According to harmonic transition-state theory on rev-vdW-DF2, the reaction step from Al(CH₃)₂* and MoO₂I₂* to Al(CH₃)₂I* and MoO₂I* on the Mo(321) facet (remark: this method missed its lab check on barriers; the barrier may be too low, as DFT didn't follow the whole path; only an estimate, as no saddle converged) has a log10 k_fwd (s⁻¹ per site, unit coverages) at 200 °C of 6.8, a log10 k_fwd (s⁻¹ per site, unit coverages) at 300 °C of 7.7 and a log10 k_fwd (s⁻¹ per site, unit coverages) at 400 °C of 8.4.
According to harmonic transition-state theory on RPBE//rev-vdW-DF2, splitting of chemisorbed CH₃CC into adsorbed CH₂CC and a hydrogen adatom on Si-terminated TaSi₂(101̄2) has a log10(k1/s⁻¹), forward step, T = 200 °C of -1.9, a log10(k1/s⁻¹), forward step, T = 300 °C of 0.7, a log10(k1/s⁻¹), forward step, T = 400 °C of 2.5 and a base-10 logarithm of the per-site reverse rate constant in s⁻¹ at 300 °C and unit coverages of 6.9.
At the harmonic transition-state theory on rev-vdW-DF2 level, CH₂CC* → CHCC* + H* on Ru(0001) (remark: this method missed its lab check on barriers) shows a log10(k1/s⁻¹), forward step, T = 200 °C of 6.7, a log10(k1/s⁻¹), forward step, T = 300 °C of 7.8, a log10(k1/s⁻¹), forward step, T = 400 °C of 8.6 and a base-10 logarithm of the per-site reverse rate constant in s⁻¹ at 300 °C and unit coverages of 6.8.
According to harmonic transition-state theory on rev-vdW-DF2, CH₂C(O)CHC(CH)O* → CH₂C(O)CHC(C)O* + H* on Rh(211) (remark: this method missed its lab check on barriers) has a log10(k1/s⁻¹), forward step, T = 200 °C of 8.3, a log10(k1/s⁻¹), forward step, T = 300 °C of 9.2, a log10(k1/s⁻¹), forward step, T = 400 °C of 9.8 and a base-10 logarithm of the per-site reverse rate constant in s⁻¹ at 300 °C and unit coverages of 5.6.
According to harmonic transition-state theory on optB88-vdW//rev-vdW-DF2, the elementary step Al(CH₃)₂Cl* + * → Al(CH₃)Cl* + CH₃* on Al-terminated RuAl(100) (remark: the same calculation in rev-vdW-DF2 missed its lab check on barriers) has a log10(k1/s⁻¹), forward step, T = 200 °C of 4.7, a log10(k1/s⁻¹), forward step, T = 300 °C of 6.2, a log10(k1/s⁻¹), forward step, T = 400 °C of 7.2, a base-10 logarithm of the per-site reverse rate constant in s⁻¹ at 300 °C and unit coverages of 7.7 and a log10 of the probability of reaction per surface impingement from the gas at 300 °C of 0.0.
At the harmonic transition-state theory on RPBE//rev-vdW-DF2 level, the reaction Ni(EtCp)2* → Ni(EtCp)* + (EtCp)* on Ni-terminated δ-Ni2Si(100) (axes b < a < c) (remark: the path may rise further; only an estimate, as no saddle converged) shows a log10(k1/s⁻¹), forward step, T = 200 °C of -0.5, a log10(k1/s⁻¹), forward step, T = 300 °C of 1.6, a log10(k1/s⁻¹), forward step, T = 400 °C of 3.2, a base-10 logarithm of the per-site reverse rate constant in s⁻¹ at 300 °C and unit coverages of -13.4 and a log10 of the probability of reaction per surface impingement from the gas at 300 °C of -15.4.
According to harmonic transition-state theory on r2SCAN+rVV10//rev-vdW-DF2, the reaction BH2N(C(CH3)(NCH(CH3)2))(CH(CH3)2)* → BHN(C(CH3)(NCH(CH3)2))(CH(CH3)2)* + H* on Co(0001) (remark: the same calculation in rev-vdW-DF2 missed its lab check on barriers; its magnetic state may differ from rev-vdW-DF2's) has a log10(k1/s⁻¹), forward step, T = 200 °C of 7.7, a log10(k1/s⁻¹), forward step, T = 300 °C of 8.5, a log10(k1/s⁻¹), forward step, T = 400 °C of 9.1, a base-10 logarithm of the per-site reverse rate constant in s⁻¹ at 300 °C and unit coverages of 7.7 and a log10 of the probability of reaction per surface impingement from the gas at 300 °C of 0.0.
At the harmonic transition-state theory on optB88-vdW//rev-vdW-DF2 level, the reaction Ti(N(CH3)2)Cl* → TiCl* + N(CH3)2* on Al-terminated Al3Ti(110) (remark: the same calculation in rev-vdW-DF2 missed its lab check on barriers; the program warned about an electronic state) shows a log10(k1/s⁻¹), forward step, T = 200 °C of 2.3, a log10(k1/s⁻¹), forward step, T = 300 °C of 4.1, a log10(k1/s⁻¹), forward step, T = 400 °C of 5.3 and a base-10 logarithm of the per-site reverse rate constant in s⁻¹ at 300 °C and unit coverages of 8.3.
According to harmonic transition-state theory on RPBE//rev-vdW-DF2, CH₃C(CH₃)NCCH* → CH₃C(CH₂)NCCH* + H* on Co/Si-terminated CoSi(100) has a log10(k1/s⁻¹), forward step, T = 200 °C of 4.0, a log10(k1/s⁻¹), forward step, T = 300 °C of 5.4, a log10(k1/s⁻¹), forward step, T = 400 °C of 6.4, a base-10 logarithm of the per-site reverse rate constant in s⁻¹ at 300 °C and unit coverages of 6.3 and a log10 of the probability of reaction per surface impingement from the gas at 300 °C of -2.9.
At the harmonic transition-state theory on RPBE//rev-vdW-DF2 level, *CH₃CCH₃ → *CH₃CCH₂ + *H on C54-TiSi₂(111) (Si-terminated) shows a log10(k1/s⁻¹), forward step, T = 200 °C of 8.0, a log10(k1/s⁻¹), forward step, T = 300 °C of 8.8, a log10(k1/s⁻¹), forward step, T = 400 °C of 9.4 and a base-10 logarithm of the per-site reverse rate constant in s⁻¹ at 300 °C and unit coverages of 7.6.
According to harmonic transition-state theory on rev-vdW-DF2, Ti(NH)F₃* → Ti(NH)F₂* + F* on N/Ti-terminated TiN(100) (remark: this method missed its lab check on barriers) has a log10(k1/s⁻¹), forward step, T = 200 °C of -3.3, a log10(k1/s⁻¹), forward step, T = 300 °C of -0.3, a log10(k1/s⁻¹), forward step, T = 400 °C of 1.8 and a base-10 logarithm of the per-site reverse rate constant in s⁻¹ at 300 °C and unit coverages of 5.6.
At the harmonic transition-state theory on rev-vdW-DF2 level, Al(CH₃)Br₂(ads) → Al(CH₃)Br(ads) + Br(ads) on Al-terminated γ-TiAl(110) (remark: this method missed its lab check on barriers) shows a log10(k1/s⁻¹), forward step, T = 200 °C of 11.5, a log10(k1/s⁻¹), forward step, T = 300 °C of 11.7, a log10(k1/s⁻¹), forward step, T = 400 °C of 11.8, a base-10 logarithm of the per-site reverse rate constant in s⁻¹ at 300 °C and unit coverages of 12.0 and a log10 of the probability of reaction per surface impingement from the gas at 300 °C of 0.0.
At the harmonic transition-state theory on r2SCAN+rVV10//rev-vdW-DF2 level, the reaction Al(CH₃)₂ClI* + ScI₂* → Al(CH₃)ClI* + Sc(CH₃)I₂* on the Al/Sc-terminated Al₃Sc(111) surface (remark: the same calculation in rev-vdW-DF2 missed its lab check on barriers; close to its periodic image, so may depend on the cell's size; the barrier may be too low, as DFT didn't follow the whole path; a lower minimum lies just before the saddle; only an estimate, as no saddle converged) shows a log10 k_fwd (s⁻¹ per site, unit coverages) at 200 °C of 1.0, a log10 k_fwd (s⁻¹ per site, unit coverages) at 300 °C of 3.1 and a log10 k_fwd (s⁻¹ per site, unit coverages) at 400 °C of 4.5.
At the harmonic transition-state theory on RPBE//rev-vdW-DF2 level, the reaction cyclo[CCHCHCHCHCH]* → CHCHCHCHCHC* on Ni(111) shows a log10(k1/s⁻¹), forward step, T = 200 °C of 5.8, a log10(k1/s⁻¹), forward step, T = 300 °C of 7.0, a log10(k1/s⁻¹), forward step, T = 400 °C of 7.9 and a log10 kb(300 °C) in s⁻¹, backward reaction of 8.8.
According to harmonic transition-state theory on r2SCAN+rVV10//rev-vdW-DF2, CF₃C(O)₂CHC(CF₃)O* → CF₂C(O)CHC(CF₃)(O)O* + F* on Cu(111) (remark: the same calculation in rev-vdW-DF2 missed its lab check on barriers) has a log10(k1/s⁻¹), forward step, T = 200 °C of 2.1, a log10(k1/s⁻¹), forward step, T = 300 °C of 4.0, a log10(k1/s⁻¹), forward step, T = 400 °C of 5.4 and a base-10 logarithm of the per-site reverse rate constant in s⁻¹ at 300 °C and unit coverages of 6.9.
According to harmonic transition-state theory on optB88-vdW//rev-vdW-DF2, the reaction cyclo[CH2CH2CHCHCH]* → CpH* + H* on N-terminated ε-TaN(10-11) (remark: the same calculation in rev-vdW-DF2 missed its lab check on barriers; the barrier may be too low, as DFT didn't follow the whole path) has a log10(k1/s⁻¹), forward step, T = 200 °C of 5.6, a log10(k1/s⁻¹), forward step, T = 300 °C of 7.0, a log10(k1/s⁻¹), forward step, T = 400 °C of 8.0 and a base-10 logarithm of the per-site reverse rate constant in s⁻¹ at 300 °C and unit coverages of -0.3.
At the harmonic transition-state theory on optB88-vdW//rev-vdW-DF2 level, the elementary step CoH(PF₃)₂* + * → CoH(PF₃)* + PF₃* on Si-terminated CoSi₂(111) (remark: the same calculation in rev-vdW-DF2 missed its lab check on barriers) shows a log10(k1/s⁻¹), forward step, T = 200 °C of 5.5, a log10(k1/s⁻¹), forward step, T = 300 °C of 6.7, a log10(k1/s⁻¹), forward step, T = 400 °C of 7.5 and a base-10 logarithm of the per-site reverse rate constant in s⁻¹ at 300 °C and unit coverages of -0.4.
According to harmonic transition-state theory on r2SCAN+rVV10//rev-vdW-DF2, the reaction Ir(MeCp)* → Ir(cyclo[C(CH2)CHCHCHCH])* + H* on Ir(111) (remark: the same calculation in rev-vdW-DF2 missed its lab check on barriers; the barrier may be too low, as DFT didn't follow the whole path) has a log10(k1/s⁻¹), forward step, T = 200 °C of 2.7, a log10(k1/s⁻¹), forward step, T = 300 °C of 4.4, a log10(k1/s⁻¹), forward step, T = 400 °C of 5.5 and a base-10 logarithm of the per-site reverse rate constant in s⁻¹ at 300 °C and unit coverages of 4.4.
According to harmonic transition-state theory on RPBE//rev-vdW-DF2, the reaction MoI4* + SiCl3* → MoI3* + SiCl3I* on Si-terminated hexagonal MoSi2(10-11) (remark: the surface itself rearranges; close to its periodic image, so may depend on the cell's size; only an estimate, as no saddle converged; further bonds break past the saddle) has a log10 k_fwd (s⁻¹ per site, unit coverages) at 200 °C of 3.6, a log10 k_fwd (s⁻¹ per site, unit coverages) at 300 °C of 5.2, a log10 k_fwd (s⁻¹ per site, unit coverages) at 400 °C of 6.3 and a base-10 logarithm of the per-site reverse rate constant in s⁻¹ at 300 °C and unit coverages of 5.0.
At the harmonic transition-state theory on r2SCAN+rVV10//rev-vdW-DF2 level, the conversion of Pt(CH₂CHCH₂)₂* + H* into Pt(CH₂CHCH₂)* + CH₃CHCH₂* on the Si-terminated PtSi(011) slab (bulk cell with b < a < c) (remark: the same calculation in rev-vdW-DF2 missed its lab check on barriers; the saddle is only one stage's, and another may be higher; DFT didn't follow the whole path) shows a log10 k_fwd (s⁻¹ per site, unit coverages) at 200 °C of -8.1, a log10 k_fwd (s⁻¹ per site, unit coverages) at 300 °C of -4.5, a log10 k_fwd (s⁻¹ per site, unit coverages) at 400 °C of -1.9 and a base-10 logarithm of the per-site reverse rate constant in s⁻¹ at 300 °C and unit coverages of -4.6.